formula  space group  method  formation energy referenced to the R-3m phases of B6P and B6As [meV/atom]
AsB12P  R3m  r²SCAN+D4  4.237